Computed values

With r2SCAN-D4/SMD//B3LYP-D4 with 12 explicit outer waters, we obtain for [Cr(NH3)(H2O)5]³⁺ + NH3 ⇌ [Cr(NH3)2(H2O)4]³⁺ + H2O in water (remark: the same calculation in ωB97M-V/SMD missed its lab check; the method's mean absolute error on like measurements is 1.9 log units) a log10 of the complex formation constant at 25 °C of 3.9. With PBE0-D3(BJ)/SMD//B3LYP-D4 with no outer waters, we obtain for the formation of the neutral complex [Cd(C2O4)(H2O)4] from [Cd(H2O)7]²⁺ and C2O4²⁻ with release of 3 H2O in aqueous solution (ligand, in any protonation state: oxalate) (remark: the same calculation in ωB97M-V/SMD missed its lab check; the method's mean absolute error on like measurements is 8.8 log units) a log10 of the complex formation constant at 25 °C of 12.7. Calculations on the reaction of [Mn(H2O)6]²⁺ with SO4²⁻ in water to give [Mn(SO4)(H2O)5] and H2O (ligand, in any protonation state: sulfate) with r2SCAN-D4/SMD//B3LYP-D4 with no outer waters (remark: the same calculation in ωB97M-V/SMD missed its lab check; the method's mean absolute error on like measurements is 8.8 log units) yield a log10 of the complex formation constant at 25 °C of 11.3. Calculations on the complex formation step [GaF5(H2O)]²⁻ + F⁻ ⇄ [GaF6]³⁻ + H2O in aqueous medium with ωB97M-V/SMD//B3LYP-D4 with 12 explicit outer waters (remark: this method missed its lab check; the method's mean absolute error on like measurements is 1.8 log units) yield a log10 of the complex formation constant at 25 °C of 0.2 and a standard Gibbs energy of reaction (Δ_rG°) at 25 °C of -1.2 kJ/mol. With LC-ωPBE-D3(BJ)/SMD//B3LYP-D4 with no outer waters, we obtain for the reaction of [Ni(H2O)6]²⁺ with C2H3N4⁻ in water to give [Ni(C2H4N4)(OH)(H2O)4]⁺ and H2O (ligand, in any protonation state: 3-amino-1,2,4-triazole) (remark: the same calculation in ωB97M-V/SMD missed its lab check; the method's mean absolute error on like measurements is 8.8 log units) a log10 of the complex formation constant at 25 °C of 12.6. Calculations on the displacement of 3 H2O from [Pb(H2O)6]²⁺(aq) by C2H7NO(aq) to form [Pb(C2H7NO)(H2O)3]²⁺(aq) (ligand, in any protonation state: ethanolamine) with PBE0-D3(BJ)/SMD//B3LYP-D4 with 12 explicit outer waters (remark: the same calculation in ωB97M-V/SMD missed its lab check; the method's mean absolute error on like measurements is 2.2 log units; a structure keeps a stray imaginary mode) yield a log10 of the complex formation constant at 25 °C of 3.1. Calculations on the displacement of one H2O from aqueous [TiCl(H2O)5]³⁺ by Cl⁻ to form [TiCl2(H2O)4]²⁺ with r2SCAN-D4/SMD//B3LYP-D4 with no outer waters (remark: the same calculation in ωB97M-V/SMD missed its lab check; the method's mean absolute error on like measurements is 8.8 log units) yield a log10 of the complex formation constant at 25 °C of 18.6. With ωB97M-V/SMD//B3LYP-D4 with 12 explicit outer waters, we obtain for the reaction [Co(H2O)6]³⁺ + C2H4NO2⁻ ⇌ [Co(C2H4NO2)(H2O)4]²⁺ + 2 H2O in aqueous solution (ligand, in any protonation state: glycinate) (remark: this method missed its lab check; the method's mean absolute error on like measurements is 1.8 log units) a log10 of the complex formation constant at 25 °C of 18.6 and a standard Gibbs energy of reaction (Δ_rG°) at 25 °C of -106.2 kJ/mol. Calculations on the ligand exchange reaction [Co(H2O)6]³⁺ + C2H2N3⁻ → [Co(C2H3N3)(OH)(H2O)4]²⁺ + H2O in water (ligand, in any protonation state: 1,2,4-triazole) with ωB97M-V/C-PCM//B3LYP-D4 with no outer waters (remark: the same calculation in ωB97M-V/SMD missed its lab check) yield a log10 of the complex formation constant at 25 °C of 38.8. Calculations on the displacement of one H2O from aqueous [Fe(H2O)6]³⁺ by SO3²⁻ to form [Fe(SO3)(H2O)5]⁺ (ligand, in any protonation state: sulfite) with PBE0-D3(BJ)/SMD//B3LYP-D4 with no outer waters (remark: the same calculation in ωB97M-V/SMD missed its lab check; the method's mean absolute error on like measurements is 8.8 log units) yield a log10 of the complex formation constant at 25 °C of 30.8. With ωB97M-V/SMD//B3LYP-D4 with no outer waters, we obtain for the displacement of one H2O from aqueous [In(H2O)6]³⁺ by Cl⁻ to form [InCl(H2O)5]²⁺ (remark: this method missed its lab check; the method's mean absolute error on like measurements is 8.1 log units) a log10 of the complex formation constant at 25 °C of 14.0 and a standard Gibbs energy of reaction (Δ_rG°) at 25 °C of -79.8 kJ/mol. Calculations on the aqueous equilibrium [Ce(H2O)8]³⁺ + HPO4²⁻ ⇌ [Ce(HPO4)(H2O)8]⁺ (ligand, in any protonation state: phosphate) with r2SCAN-D4/SMD//B3LYP-D4 with 12 explicit outer waters (remark: the same calculation in ωB97M-V/SMD missed its lab check; the method's mean absolute error on like measurements is 1.9 log units; Ce's f orbital was held fixed, which can move it by several kJ/mol) yield a log10 of the complex formation constant at 25 °C of 5.9. With PBE0-D3(BJ)/SMD//B3LYP-D4 with 12 explicit outer waters, we obtain for the reaction [In(H2O)6]³⁺ + C3H6NO2⁻ ⇌ [In(C3H6NO2)(H2O)4]²⁺ + 2 H2O in aqueous solution (ligand, in any protonation state: L-alaninate) (remark: the same calculation in ωB97M-V/SMD missed its lab check; the method's mean absolute error on like measurements is 2.2 log units) a log10 of the complex formation constant at 25 °C of 10.4. With ωB97M-V/C-PCM//B3LYP-D4 with no outer waters, we obtain for [Ga(NH3)(H2O)5]³⁺ + NH3 ⇌ [Ga(NH3)2(H2O)4]³⁺ + H2O in water (remark: the same calculation in ωB97M-V/SMD missed its lab check) a log10 of the complex formation constant at 25 °C of 9.4. With ωB97M-V/C-PCM//B3LYP-D4 with no outer waters, we obtain for the binding of C3H2O4²⁻ to [Fe(H2O)6]³⁺ in water to give [Fe(C3H2O4)(H2O)4]⁺ and 2 H2O (ligand, in any protonation state: malonate) (remark: the same calculation in ωB97M-V/SMD missed its lab check) a log10 of the complex formation constant at 25 °C of 42.1. With DLPNO-CCSD(T)/CBS//B3LYP-D4 plus ωB97M-V/SMD solvation with no outer waters, we obtain for [Ga(H2O)6]³⁺ + C2H3N ⇌ [Ga(C2H3N)(H2O)5]³⁺ + H2O in water (ligand, in any protonation state: acetonitrile) (remark: the same calculation in ωB97M-V/SMD missed its lab check; the method's mean absolute error on like measurements is 9.5 log units) a log10 of the complex formation constant at 25 °C of -3.6. Calculations on the aqueous equilibrium [Ru(H2O)6]³⁺ + C2H2N3⁻ ⇌ [Ru(C2H3N3)(OH)(H2O)4]²⁺ + H2O (ligand, in any protonation state: 1,2,4-triazole) with ωB97M-V/C-PCM//B3LYP-D4 with no outer waters (remark: the same calculation in ωB97M-V/SMD missed its lab check) yield a log10 of the complex formation constant at 25 °C of 39.9. With LC-ωPBE-D3(BJ)/SMD//B3LYP-D4 with no outer waters, we obtain for the reaction of [Cu(H2O)6]²⁺ with C7H5O2⁻ in water to give [Cu(C7H5O2)(H2O)5]⁺ and H2O (ligand, in any protonation state: benzoate) (remark: the same calculation in ωB97M-V/SMD missed its lab check; the method's mean absolute error on like measurements is 8.8 log units) a log10 of the complex formation constant at 25 °C of 9.6. Calculations on the reaction [Cu(H2O)4]⁺ + C2H3O2⁻ ⇌ [Cu(C2H3O2)(H2O)] + 3 H2O in aqueous solution (ligand, in any protonation state: acetate) with PBE0-D3(BJ)/SMD//B3LYP-D4 with 12 explicit outer waters (remark: the same calculation in ωB97M-V/SMD missed its lab check; the method's mean absolute error on like measurements is 2.2 log units) yield a log10 of the complex formation constant at 25 °C of 2.6. Calculations on [V(H2O)6]³⁺ + NH3 ⇌ [V(NH3)(H2O)5]³⁺ + H2O in water with PBE0-D3(BJ)/SMD//B3LYP-D4 with 12 explicit outer waters (remark: the same calculation in ωB97M-V/SMD missed its lab check; the method's mean absolute error on like measurements is 2.2 log units) yield a log10 of the complex formation constant at 25 °C of 2.7. Calculations on the reaction of [In(CH3N5)(OH)(H2O)4]²⁺ with CH2N5⁻ in water to give [In(CH2N5)(CH3N5)(OH)(H2O)3]⁺ and H2O (ligand, in any protonation state: 5-aminotetrazolate) with PBE0-D3(BJ)/SMD//B3LYP-D4 with no outer waters (remark: the same calculation in ωB97M-V/SMD missed its lab check; the method's mean absolute error on like measurements is 8.8 log units) yield a log10 of the complex formation constant at 25 °C of 7.6. With r2SCAN-D4/SMD//B3LYP-D4 with no outer waters, we obtain for the displacement of one H2O from aqueous [La(H2O)9]³⁺ by HPO4²⁻ to form [La(HPO4)(H2O)8]⁺ (ligand, in any protonation state: phosphate) (remark: the same calculation in ωB97M-V/SMD missed its lab check; the method's mean absolute error on like measurements is 8.8 log units) a log10 of the complex formation constant at 25 °C of 12.7. With r2SCAN-D4/SMD//B3LYP-D4 with no outer waters, we obtain for the complex formation equilibrium C5H5N + [Co(H2O)6]²⁺ ⇌ [Co(C5H5N)(H2O)5]²⁺ + H2O in aqueous medium (ligand, in any protonation state: pyridine) (remark: the same calculation in ωB97M-V/SMD missed its lab check; the method's mean absolute error on like measurements is 8.8 log units) a log10 of the complex formation constant at 25 °C of 2.3. Calculations on the aqueous equilibrium [Mn(H2O)6]²⁺ + HPO4²⁻ ⇌ [Mn(HPO4)(H2O)5] + H2O (ligand, in any protonation state: phosphate) with LC-ωPBE-D3(BJ)/SMD//B3LYP-D4 with no outer waters (remark: the same calculation in ωB97M-V/SMD missed its lab check; the method's mean absolute error on like measurements is 8.8 log units) yield a log10 of the complex formation constant at 25 °C of 11.9. Calculations on the conversion of aqueous [Co(H2O)6]²⁺ to [Co(C5H10NO2S)(H2O)3]⁺ with uptake of one C5H10NO2S⁻ and loss of 3 H2O (ligand, in any protonation state: L-methioninate) with LC-ωPBE-D3(BJ)/SMD//B3LYP-D4 with no outer waters (remark: the same calculation in ωB97M-V/SMD missed its lab check; the method's mean absolute error on like measurements is 8.8 log units) yield a log10 of the complex formation constant at 25 °C of 19.6. With ωB97M-V/C-PCM//B3LYP-D4 with no outer waters, we obtain for the aqueous equilibrium [Ce(H2O)8]³⁺ + C6H5O7³⁻ ⇌ [Ce(C6H5O7)(H2O)6] + 2 H2O (ligand, in any protonation state: citrate) (remark: the same calculation in ωB97M-V/SMD missed its lab check) a log10 of the complex formation constant at 25 °C of 36.2. With ωB97M-V/C-PCM//B3LYP-D4 with no outer waters, we obtain for the ligand exchange reaction [Fe(H2O)6]³⁺ + CHN4⁻ → [Fe(CH2N4)(OH)(H2O)4]²⁺ + H2O in water (ligand, in any protonation state: tetrazolate) (remark: the same calculation in ωB97M-V/SMD missed its lab check) a log10 of the complex formation constant at 25 °C of 21.8. Calculations on the aqueous-phase complexation of [RhCl4(H2O)2]⁻ with Cl⁻ yielding [RhCl5(H2O)]²⁻ and H2O with ωB97M-V/SMD//B3LYP-D4 with 12 explicit outer waters plus a DLPNO-CCSD(T) correction found without them (remark: the same calculation in ωB97M-V/SMD missed its lab check; the method's mean absolute error on like measurements is 2.3 log units) yield a log10 of the complex formation constant at 25 °C of -1.1. With r2SCAN-D4/SMD//B3LYP-D4 with no outer waters, we obtain for the reaction of [Cu(H2O)6]²⁺ with C2F3O2⁻ in water to give [Cu(C2F3O2)(H2O)5]⁺ and H2O (ligand, in any protonation state: trifluoroacetate) (remark: the same calculation in ωB97M-V/SMD missed its lab check; the method's mean absolute error on like measurements is 8.8 log units) a log10 of the complex formation constant at 25 °C of 5.8. Calculations on the aqueous equilibrium [Pt(H2O)4]²⁺ + C2H7NO ⇌ [Pt(C2H7NO)(H2O)2]²⁺ + 2 H2O (ligand, in any protonation state: ethanolamine) with PBE0-D3(BJ)/SMD//B3LYP-D4 with no outer waters (remark: the same calculation in ωB97M-V/SMD missed its lab check; the method's mean absolute error on like measurements is 8.8 log units) yield a log10 of the complex formation constant at 25 °C of 19.7. With DLPNO-CCSD(T)/CBS//B3LYP-D4 plus ωB97M-V/SMD solvation with no outer waters, we obtain for the aqueous equilibrium [Ti(H2O)7]⁴⁺ + Cl⁻ ⇌ [TiCl(H2O)5]³⁺ + 2 H2O (remark: the same calculation in ωB97M-V/SMD missed its lab check; the method's mean absolute error on like measurements is 9.5 log units) a log10 of the complex formation constant at 25 °C of 24.8. With r2SCAN-D4/SMD//B3LYP-D4 with no outer waters, we obtain for [Ir(H2O)6]³⁺ + NH3 ⇌ [Ir(NH3)(H2O)5]³⁺ + H2O in water (remark: the same calculation in ωB97M-V/SMD missed its lab check; the method's mean absolute error on like measurements is 8.8 log units) a log10 of the complex formation constant at 25 °C of 15.8.